1. the reaction CH3OH* → CH2OH* + H* on Mo(110) precovered with 10.7 F per nm², 1.12 nm² cell: harmonic transition-state theory on rev-vdW-DF2 (remark: this method missed its lab check on clean surfaces' barriers; the layer rearranges into a lower form than its reference; the layer has a lower arrangement that the search missed; the barrier may be too high, as the path starts above the reactants' lowest state; counts from the reactant's rearranged layer; the top may be too high, as its layer is in a higher form than the reactant's) decadic logarithm of the forward rate coefficient in s⁻¹ at 200 °C 2.1, decadic logarithm of the forward rate coefficient in s⁻¹ at 300 °C 3.9, decadic logarithm of the forward rate coefficient in s⁻¹ at 400 °C 5.2
2. reaction Ru(dmbd)(CO)3* → Ru(CH3C(CH)C(CH2)CH3)(CO)3* + H* on Ru(0001) precovered with 5.0 O per nm², 1.59 nm² cell, dmbd: 2,3-dimethylbutadiene: harmonic transition-state theory on optB88-vdW//rev-vdW-DF2 (remark: the same calculation in rev-vdW-DF2 missed its lab check on clean surfaces' barriers; may be too fast, as any rise to the separated fragments isn't counted) decadic logarithm of the forward rate coefficient in s⁻¹ at 200 °C 4.4, decadic logarithm of the forward rate coefficient in s⁻¹ at 300 °C 6.0, decadic logarithm of the forward rate coefficient in s⁻¹ at 400 °C 7.1, log10(reaction probability per collision from the gas) at 300 °C, site blocking by the layer ignored 0.0